## reaction MoCl2* + H* → MoCl* + HCl* on the Mo(321) surface
r²SCAN+rVV10//rev-vdW-DF2 results
remark: the same calculation in rev-vdW-DF2 missed its lab check; the barrier may be far too high, as the path may not begin at the reactant's lowest pose; probably too high; only an estimate, as no saddle converged
ΔE‡ from the separately adsorbed reactants: 2.98 eV

## I in place of one N atom in the top plane of the TiN(100) surface, I moves off-site on relaxation
rev-vdW-DF2 results
remark: run without spin, though it may be magnetic
I z-coordinate relative to the top atoms of the clean slab (positive towards vacuum): 1.96 Å
off-site relaxation distance of iodine: 1.96 Å
minimum I–Ti interatomic distance: 3.06 Å
minimum I–N interatomic distance: 3.57 Å
Bader charge on I: -0.63 e
Δr_max (host atoms): 0.13 Å

## N-covered Al(110) at a coverage of 2.2 N atoms/nm², starting from the clean surface, reaction 1/2 N2(g) → N(surface), 0.90 nm² slab cell
RPBE//r²SCAN+rVV10 results
remark: r2SCAN+rVV10 missed its lab check; a rebuilt layer, which a real surface needn't reach
mean ΔE_rxn from zero up to this coverage: -0.83 eV
average reaction energy from 1.1 per nm² to this coverage: -0.96 eV

## Ta2Si (space group I4/mcm), 0.2 at.% excess Si
PBEsol + dilute-defect thermodynamics results
remark: the same calculation in r2SCAN missed its lab check on diffusion in compounds; a lower path may exist
effective activation energy for diffusion along c via the Si antisite-vacancy pair at 300 °C (formation + migration): 4.56 eV

## the gas-phase dissociative electron attachment e⁻ + B(PH3) → B⁻ + PH3
PBE0-D3(BJ)//ωB97X-D3(BJ) results
remark: not checked against measurements; a ground state's spin is unsure
thermodynamic threshold (T = 0 K): 0.23 eV

## gallium mononitride (GaN), F_N, charge 0, atom: N with 4 Ga at 1.91 to 1.97 Å, 3.4 Å from the defect
r²SCAN ΔSCF results
remark: such values missed their lab check
N 1s binding energy shift with respect to the pristine bulk: 0.25 eV
N 1s BE shift due to initial-state effects, relative to the perfect lattice: 0.32 eV
screening contribution to the N 1s binding-energy shift with respect to the pristine crystal: -0.07 eV

## β-ZrF4(100) with one extra ZrF4 unit, ligand transfer F* + SiCl4 → Cl* + SiFCl3, which hands Cl to the added Zr atom (originally bonded to 6 F), 1.54 nm² slab cell
r²SCAN+rVV10 results
remark: this method missed its lab check on barriers
E(TS) − E(adsorbed state): 0.63 eV
energy of the transition state relative to the isolated reactants: 0.17 eV
reverse barrier from the adsorbed products: 0.93 eV
overall activation barrier including product desorption (maximum energy increase from any state to a subsequent one): 0.63 eV

## amorphous SiO2 with 4.1 OH per nm², reaction O-[C3H9Si]* + Ru(EtCp)(dmpd) → O-Ru(EtCp)* + [C3H9Si]dmpd (Ru(EtCp)(dmpd) = (2,4-dimethylpentadienyl)(ethylcyclopentadienyl)ruthenium) at a full inhibitor layer of (dimethylamino)trimethylsilane (bound by SiMe3(NMe2) + H* → SiC3H9* + C2H7N; 2.8 per nm²), less one molecule per cell,, 1.45 nm² cell, gas at 10 Pa
transition-state theory on HSE06-D3(BJ)//r²SCAN+rVV10 results
remark: not checked against measurements; a higher saddle may lie on the way; from a constrained structure, not a true saddle; one patch of a glass that a learned potential made; the slab has a lower form; with estimated vibrations
log10 of the surface reaction rate constant relative to the adsorbed state, k in s⁻¹, T = 250 °C: -15.2

## Y-O bond breaking by HCl(aq) in Y2O3 modeled as an YCl2(H2O)-OY(OH)2(H2O) cluster, with 3 extra waters treated explicitly, 1 mol L⁻¹ preassembled etchant, metal first coordinates the incoming group
LC-ωPBE-D3(BJ)/SMD//B3LYP-D4 results
remark: this method missed its lab check; includes the metal's uptake of water; the metal may hold too few waters; forms with a further bridge, which can be much lower, were left out
Gibbs energy ΔG of the post-reactive complex relative to the reactants at infinite separation (25 °C): -87.7 kJ/mol

## OsSi (space group Pm-3m), r2SCAN structure
PBEsol + Boltzmann transport with a constant mean free path results
remark: not checked against measurements
orbital MR (B ⊥ I, Bλ = 100 T nm, three-axis average): 2.5 %
orbital MR (B ⊥ I, Bλ = 1000 T nm, three-axis average): 53 %
ordinary (orbital) longitudinal magnetoresistance averaged over three axes at a field–mean-free-path product of 100 T nm: 1.4 %
ordinary (orbital) longitudinal magnetoresistance averaged over three axes at a field–mean-free-path product of 1000 T nm: 20 %

## Ru(0001) with 4.0×10¹⁴ cm⁻² Cl adsorbed on the terrace, etch step *RuO2 + *Cl → RuO2Cl(g) (the Ru is an adatom, and takes Cl from the terrace), 1.01 nm² slab cell
r²SCAN+rVV10 results
remark: not checked against measurements; a higher saddle may lie on the way
Ea: 0.66 eV
reverse barrier from the adsorbed products: 0.05 eV

## a free-standing (110) film of 2 cation layers cut from tetragonal (P42/nmc) Hf0.5Zr0.5O2, indexed on a 3.6 × 3.6 × 5.2 Å cell, Hf and Zr in alternate planes, in-plane lattice relaxed, with areas as cut, bare, held to its symmetry
HSE06 on r²SCAN+rVV10 geometries results
remark: not checked against measurements; the film left that phase as it relaxed, and what it became depends on the search
slab energy in excess of the bulk crystal divided by the total area of both surfaces: 2.672 J/m^2
relative energy ΔE referenced to monoclinic P21/c bulk: 2311.7 meV per cation
magnitude of the vacuum-level offset between the two faces: 0.00 eV

## Ir3Ta (space group No. 221), γ-line for a rigid shift of 1/6[11-2] on the (111) plane, interplanar spacing 2.25 Å at the slip plane
RPBE on r²SCAN geometries results
remark: not checked against measurements
unstable stacking fault energy γ_usf with relaxation only normal to the slip plane: 889 mJ/m²
γ-surface energy at the full slip vector, atoms relaxed only perpendicular to the slip plane: 847 mJ/m²

## 2-atom Rh cluster on H-covered Ge(100)-(2×1), each dimer atom bearing one H, putative global minimum, including any reaction with the surface
r²SCAN+rVV10 results
remark: this method missed its lab check; may include a change of the surface itself; it reacts with the surface, and a lower structure may well be missing
−E_form per atom of the adsorbed cluster, relative to isolated adatoms (positive = stable): 0.66 eV
E_form per atom (vs. bulk metal): 1.22 eV
average binding energy per atom of the supported cluster, free-atom reference (positive = bound): 4.56 eV

## the gas-phase reaction Pt(C5Me5)Me3 → Pt(C5Me5)Me2 + Me
PBE0-D3(BJ) results
remark: not checked against measurements
bond dissociation enthalpy at 298 K: 210.6 kJ/mol
ΔrS(298 K, 1 bar): 173 J/(mol K)

## an extra Al atom in amorphous SiO2 with one OH group to six Si, charge +3, mean over cells' lowest sites
r2SCAN results
remark: this method missed its lab check; the glass is a bond-switching model
distance from Al to its nearest neighbor: 1.84 Å

## a-Al2O3/a-InGaZn4O7 stack, model's 21 Al atoms bonded to five O in the amorphous Al2O3 in a stack
PBEsol on HSE06 geometries results
remark: atoms' shifts narrowly missed their lab check; one small model of the interface; the frozen core made Al's shifts 12% off in test molecules
average initial-state binding-energy shift ΔEB of the Al 2p level from its mean in the interior of the amorphous Al2O3: 0.12 eV
minimum initial-state ΔBE(Al 2p) vs. mean line in the a-Al2O3 interior: -0.37 eV
max. initial-state Al 2p BE shift (vs. mean BE inside the a-Al2O3): 0.37 eV

## reaction Ta(N(CH3)2)2N* → Ta(N(CH3)2)N* + N(CH3)2* on N-terminated ε-TaN(10-11)
rev-vdW-DF2 results
remark: this method puts whole depositions too far uphill
reaction energy at infinite separation of the adsorbed species: 0.36 eV

## NH3-mediated Si–N bond cleavage in the Si(NH2)2(OH)-NHSiH3 cluster model of SiN_x in water, associative pathway, 3 additional explicit waters, etchant concentration 1 mol/L
ωB97M-V/SMD//B3LYP-D4 results
remark: this method missed its lab check; ωB97M-V's Si-N barriers are far below those from measured etch rates
effective activation Gibbs energy at 25 °C (maximum rise above the lowest preceding minimum, reactants included): 91.5 kJ/mol
log10(k_Eyring/s⁻¹) per bond at 25 °C with 1 mol/L etchant: -3.2
log_10 of the per-bond second-order Eyring rate constant (M⁻¹ s⁻¹) at 25 °C in the dilute limit: -3.2

## a-TiO2 with an OH site density of 4.1 sites/nm², reaction O-H* + Ru(EtCp)2 → O-Ru(EtCp)* + EtCpH (Ru(EtCp)2 = bis(ethylcyclopentadienyl)ruthenium) at a full inhibitor layer of aniline (bound by aniline + OH* → C6H6N* + H2O; 2.7 per nm²), in-plane cell area 1.46 nm²
optB88-vdW//r²SCAN+rVV10 results
remark: not checked against measurements; one patch of a glass that a learned potential made
apparent barrier (transition state vs. separated reactants): 1.02 eV
surface reaction barrier starting from the adsorbed state: 2.46 eV
change in transition-state energy due to the inhibitor (inhibited − uninhibited, most favorable site on each): 0.99 eV
energy change of reaction from isolated reactants to adsorbed products: 0.00 eV
reaction energy including product desorption, relative to the separated reactants: 1.38 eV

## gaseous CoI⁺, quartet, cation of: cobalt monoiodide
ωB97M-V//ωB97X-D3(BJ) results
remark: the doublet is spin-contaminated, so the true gap may differ much
electronic energy of the doublet relative to the quartet: 0.49 eV

## clean Si(100) surface with the p(2×2) buckled-dimer reconstruction, recoil ejection of Si from the surface, single trajectory, 8.431 eV recoil of the topmost Si atom along the outward surface normal, 3 Si–Si bonds to the substrate, cell area 1.18 nm², T = 0 K
r²SCAN molecular dynamics results
outward normal displacement of Si at t = 7.19 fs: 0.54 Å
outward normal displacement of Si at t = 15.01 fs: 1.07 Å
outward normal displacement of Si at t = 22.51 fs: 1.51 Å
outward normal displacement of Si at t = 33.24 fs: 2.04 Å
outward normal displacement of Si at t = 45.96 fs: 2.56 Å
outward normal displacement of Si at t = 60.44 fs: 3.08 Å

## the aqueous reaction H2O2 + SiH(OSiH3)3 → Si(OOH)(OSiH3)3 + H2, undissociated molecules at 1 mol/L in pure water, no explicit solvent
LC-ωPBE-D3(BJ)/SMD//B3LYP-D4 results
remark: checked against only a few measurements
ΔG at 25 °C: -53.6 kJ/mol

## tetraboron carbide (B4C) (space group No. 8), Ni_i, chemical potentials referenced to the elemental phases
r²SCAN with HSE06 band edges results
remark: a lower state may be missing; not checked against measurements
formation energy (EF = Eg/2): 2.66 eV
defect charge state q (EF at midgap): 0.00 e